Simulation summary

crystal; system; theory; remark; initial-state Zn 1s binding-energy shift (relative to its element's mean in the defect-free film) [eV]; initial-state Zn 1s binding-energy shift (relative to the same atom without the defect) [eV]
amorphous 1:1:4 indium-gallium-zinc oxide; "Zn atom (bonded to 4 O; 3.62 Å from the defect) at an O vacancy (charge 0; the missing O was bonded to 4 Zn; nearest metals Zn at 1.5 Å, Zn at 1.8 Å, Zn at 1.9 Å, Zn at 3.2 Å and Zn at 3.3 Å)"; r2SCAN; "not checked against measurements; a learned potential made the glass; with the core hole its sign may differ"; -0.43; -0.33